Ag2 Ra1 S4 Sn1 (space group I222) was studied in r2SCAN+rVV10, where its calculated least direct gap equals 1.36 eV and its calculated band gap with spin-orbit coupling equals 0.82 eV.

O3 Se1 Zn1 (space group P21/c) was studied in HSE, where its calculated least direct gap equals 5.42 eV and its calculated band gap with spin-orbit coupling equals 5.30 eV.